At the MACE-MPA-0 (machine-learned potential) level, Zr substituting for Hf in Sc4Hf3TaN8 [R-3m] (1 in 6) shows a substitution energy of 0.28 eV. According to r²SCAN+rVV10, Ge<sub>Ga</sub> in CrGaF<sub>4</sub> [No. 15] (site fraction 1/6) (remark: doubtful: it includes the strain energy of another functional's geometry) has a substitution energy of 1.05 eV. At the r²SCAN-L level, Sn<sub>Al</sub> (site 1 of 3) in AgAl<sub>5</sub> [No. 123] (site fraction 1/20) (remark: doubtful: it includes the strain energy of another functional's geometry) shows a substitution energy of 1.03 eV. According to PET-OMAD-S+D3(BJ) (machine-learned potential), Zn<sub>Bi</sub> in Ba<sub>2</sub>BiNbO<sub>6</sub> [No. 12] (site fraction 1/4) has a substitution energy of -0.09 eV. At the DFT (LDA) level, Bi<sub>Ga</sub> in NaCl-type gallium telluride (site fraction 1/27) (remark: doubtful) shows a substitution energy of 0.52 eV. According to r²SCAN+rVV10, Mn substituting for Rh in ScRh2NiB [P4/mmm] (1 in 12) has a substitution energy of 1.54 eV. According to DFT (r2SCAN), a substitutional Ra impurity at the K site in CuAgK2Te2 [#187] (1 in 8) (remark: doubtful) has a substitution energy of 0.05 eV. At the hybrid DFT (HSE06) level, Pb substituting for In in InAl5As3Sb3 [P3m1] (1 in 4) (remark: doubtful: it includes the strain energy of another functional's geometry) shows a substitution energy of 1.60 eV. At the DFT-PBEsol level, W<sub>Cr</sub> in scheelite-type strontium chromate (site fraction 1/4) shows a substitution energy of -1.51 eV. At the BLYP level, Ti<sub>La</sub> in LaAlWO<sub>6</sub> [No. 149] (site fraction 1/6) (remark: doubtful: it includes the strain energy of another functional's geometry) shows a substitution energy of 4.10 eV. At the DFT-PBEsol level, Ge<sub>Si</sub> in Zn<sub>2</sub>SnSiN<sub>4</sub> [No. 31] (site fraction 1/4) shows a substitution energy of 2.37 eV. At the hybrid DFT (HSE06) level, Au<sub>Pt</sub> in LaIr<sub>3</sub>Pt<sub>2</sub> [No. 191] (site fraction 1/12) (remark: doubtful: it includes the strain energy of another functional's geometry) shows a substitution energy of 0.73 eV.